Crystal, Space group, Method, Cell volume per atom [Å³ per atom]
ordered Mg0.4Hg0.6Te, #119, PET-MAD-S 1.6 (machine-learned potential), 35